r²SCAN predicts that F at the Ru(0001)/TiN(111) coincidence interface with N-terminated TiN (lowest-energy site, one solute atom per 1.01 nm², 16:13 surface unit cell match, twist angle 13.9°, TiN strain 0.3% and 0.3%) (remark: an idealized interface, with no sites tried inside the TiN) has a shortest F-Ru distance from the solute of 2.18 Å, a shortest F-N distance from the solute of 2.77 Å, a Bader charge of the F solute of -0.68 e and a Voronoi volume of the F solute of 13.1 Å³.